Within r2SCAN ΔSCF on r2SCAN+rVV10 geometries, a surface Hf atom (bonded to 3 O, 4 F and H; 2.2 Å below the adsorbate-free surface's top heavy atom) beside intact adsorbed trisilylamine on fluorinated monoclinic HfO2(-111) surface (18.3 F/nm²) (adsorbate coverage of 0.76 per nm²) (remark: its lab check passed, but had no case like this; the surface is metastable, as it has a lower form; a bond of the surface opens; less sure, as electrons probably drifted into a level that the hole pulls down; less sure for a transition metal in a compound) is found to have a Hf 4f7/2 relative binding energy (substrate line set to zero) of 0.75 eV and a Hf 4f7/2 XPS shift due to final-state effects, measured from the substrate's own peak of 0.08 eV.